First-principles data

At the DFT-HSE06 level, a B interstitial defect in B3 AlP (μ_i = μ_i(pure element) for every species) (remark: a lower state may be missing; not checked against measurements) shows a formation energy (charge -1, Fermi level at VBM) of 6.77 eV.